First-principles data

Within SevenNet-l3i5 (machine-learned potential), cubic SrHF (strontium hydride fluoride) (F-43m, cubic) is found to have an energy of formation of -2.26 eV/atom. Within PBEsol+D3(BJ), an atomically thin sheet of ordered AlSe0.5S0.5 (remark: doubtful) is found to have an ionization energy of 5.78 eV. Within revPBE, cubic intermetallic CuZr (Pm-3m, cubic) is found to have a density of states within about 0.2 eV of the Fermi level of 1.262 states/eV per atom, a mean Fermi velocity of 2.991 10⁵ m/s, a spin polarisation near the Fermi level of -9.15 % and an energy relative to the Cm structure of 19.37 meV/atom. zinc-blende indium phosphide was studied in SevenNet-l3i5 (machine-learned potential), where its Vickers hardness (empirical estimate) equals 5.686 GPa, its longitudinal speed of sound in a polycrystal equals 5.002 km/s, its transverse speed of sound in a polycrystal equals 2.865 km/s and its elastic Debye temperature equals 318.3 K. As measured, InP (F-43m) has a Knoop hardness of 535 kgf/mm² (zincblende, 300 K), a longitudinal speed of sound of 4.99 km/s, a transverse speed of sound of 3.1 km/s (zincblende, 300 K) and a Debye temperature of 321 K. Mn2PtPd (Pmmm) was studied in PBE (remark: not the ground state), where its energy of formation equals -0.28 eV/atom. Within LDA, orthorhombic ordered AlP0.25As0.75 (Pmm2, orthorhombic) (on the lattice of Ga4PAs3) (remark: doubtful) is found to have a hole mass (harmonic mean over directions) of 0.293 m_e. monoclinic LaAu3SiAl (P2/m, monoclinic) was studied in r²SCAN (remark: doubtful: it includes the strain energy of another functional's geometry), where its energy of formation equals -0.58 eV/atom. Within PBEsol, tetragonal ordered Hf0.75Zr0.25O2 (P-42m, tetragonal) (-3% uniaxial strain along [001]) is found to have a lowest optical phonon at the zone centre (negative if imaginary) of 37.03 cm⁻¹, a mean electronic relative permittivity of 5.356, a long-wavelength refractive index (mean over directions) of 2.314 and a birefringence (extraordinary less ordinary index) of -0.121.